We ran r²SCAN + dilute-defect thermodynamics on $\mathrm{V_{Si}}$ in pentatungsten trisilicide (I4/mcm) (Si(8h)) (remark: not checked against measurements) and found that its effective energy of formation of the defect at low temperature, stoichiometric crystal is 1.53 eV. When $\mathrm{V_{Ni}}$ in Al$_{3}$Ni$_{5}$ (Cmmm) (Ni 4e site, a < b) is calculated with r²SCAN + dilute-defect thermodynamics (remark: not checked against measurements), the effective energy of formation of the defect at low temperature, stoichiometric crystal is 1.23 eV. We ran PBEsol + dilute-defect thermodynamics on $\mathrm{W_{Si}}$ in tungsten disilicide (I4/mmm) (remark: not checked against measurements) and found that its effective energy of formation of the defect at low temperature, stoichiometric crystal is 4.85 eV. We ran r²SCAN + dilute-defect thermodynamics on $\mathrm{Pd_{Al}}$ in AlPd (P2$_{1}$3) (remark: not checked against measurements) and found that its effective energy of formation of the defect at low temperature, stoichiometric crystal is 1.58 eV. When $\mathrm{Al_{Ni}}$ in NiAl$_{3}$ (Pnma) is calculated with RPBE + dilute-defect thermodynamics (remark: not checked against measurements), the effective energy of formation of the defect at low temperature, stoichiometric crystal is 1.48 eV. We ran r²SCAN + dilute-defect thermodynamics on $\mathrm{Co_{Si}}$ in cobalt monosilicide (P2$_{1}$3) (remark: not checked against measurements) and found that its effective energy of formation of the defect at low temperature, stoichiometric crystal is 1.12 eV. When $\mathrm{Ta_{i}}$ in tantalum trialuminide (I4/mmm) (TiAl3 prototype, Pearson symbol tI8) is calculated with RPBE + dilute-defect thermodynamics (remark: not checked against measurements; a host atom left its site as it relaxed; may not be converged with the cell's size), the effective energy of formation of the defect at low temperature, stoichiometric crystal is 5.04 eV. When $\mathrm{V_{Zr}}$ in zirconium trialuminide (I4/mmm) (D0_23 structure) is calculated with PBEsol + dilute-defect thermodynamics (remark: not checked against measurements), the effective energy of formation of the defect at low temperature, stoichiometric crystal is 1.58 eV.